compound  space group  case  functional  remark  result
TaScN2O  Pmc21  -  MN12-SX  -  calculated band gap E_g 2.57 eV
AlNi2Pd  P4/mmm  -0.5% strain applied along the [001] axis  r²SCAN  without LO-TO splitting  top zone-centre optical mode 307 cm-1
LaCd2S3  P-3m1  -  HSE  -  C33 113.6 GPa; C44 26.90 GPa; VRH Poisson's ratio 0.308; polycrystalline P-wave velocity 3.965 km/s; transverse acoustic velocity v_T in polycrystalline form 2.087 km/s; Debye temperature from elastic constants 246.7 K
TaW2Ti  Imm2  -  r2SCAN+SOC  -  average volume per atom 16.5 Å³/atom
GaIn2Hf  I-4m2  -  r²SCAN  -  calculated density 9.725 g/cm3; mean nearest-neighbor separation 2.931 Å; lattice parameter along the a axis 4.145 Å; unit cell dimension c 9.497 Å; average of the 12 shortest interatomic distances from the Ga site 3.078 Å
Pb5S4Se  C2/m  on the lattice of Ca5S4Se  HSE  -  calculated E_g (direct) 0.208 eV
Li3NaSe2  P-4m2  using the NaLi3Te2 cell parameters  WC  -  calculated E_g (direct) 2.116 eV
Mg4PbSeTe4  I4/mmm  under 2 GPa pressure  GGA-PBEsol  doubtful  one-third of the trace of the high-frequency dielectric tensor 12.00; orientationally averaged refractive index in the long-wavelength limit 3.464
Co2NbSi2  I4/mmm  +1.6% biaxial strain in the (100) plane  mBEEF  -  average volume per atom 12.5 Å³/atom
Pt3SnZrSe10  P3m1  under 1.5 GPa pressure  HSE06+D3(BJ)  -  average volume per atom 20.6 Å³/atom
fluorite-type NiSi2  -  -  PBEsol+DMFT  -  largest paramagnetic-state d-shell local moment at long times 0.022 μ_B; largest unscreened (instantaneous) d-shell local moment 0.971 μ_B; quasiparticle mass enhancement 1.062
BiTa2K3O9  P-3m1  -  MACE-MPA-0 (machine-learned potential)  without LO-TO splitting  top zone-centre optical mode 813 cm-1
InB4N2As3  R3m  -  r²SCAN  -  calculated density 5.409 g/cm3; mean nearest-neighbor separation 1.869 Å; lattice parameter along the a axis 3.005 Å; unit cell dimension c 48.40 Å; average distance from the B site to its first coordination shell 1.896 Å
InGaAs2O8  C2  -  r²SCAN  -  one-third of the trace of the high-frequency dielectric tensor 2.867; orientationally averaged refractive index in the long-wavelength limit 1.693
AuCuF4  C2/m  -  HSE06+D3(BJ)  -  average volume per atom 13.7 Å³/atom
Mg4SSe3  Pm-3m  -1.5% strain applied along the [001] axis  HSE  -  calculated E_g (direct) 2.775 eV
Hf2CTe  R-3m  -  r²SCAN  -  calculated density 11.57 g/cm3; mean nearest-neighbor separation 2.491 Å; lattice parameter along the a axis 3.531 Å; unit cell dimension c 19.80 Å; average of the 6 shortest interatomic distances from the Te site 2.980 Å
wurtzite BeO  -  -0.75% (11-20) biaxial strain  PBEsol on HSE06 bands + SOC  -  directionally averaged electron mobility at 300 K 438.6 cm²/(V s); electron mobility (strain-plane average, 300 K) 435.9 cm²/(V s); electron drift mobility at 300 K, perpendicular to the strain plane 444.1 cm²/(V s)
RuLaBa2O6  R-3  -  PBEsol+SOC  not the ground state  net spin moment 0.30 μB per atom
K3SbS3  R3m  -  r²SCAN  -  formation energy from the elements -1.12 eV atom⁻¹
ZnCuAgSiTe3Se  P1  -  HSE  -  calculated band gap E_g 1.49 eV
Cu2NiFe  I-4m2  -  GGA-PBEsol  -  average volume per atom 11.1 Å³/atom
Nb2O5  C2/m  -  r²SCAN  doubtful: two programs disagree under PBEsol  unit cell dimension c 5.482 Å
2H-WTe2  P63/mmc  +2% uniaxial strain along [0001]  rev-vdW-DF2  -  calculated E_g (direct) 1.038 eV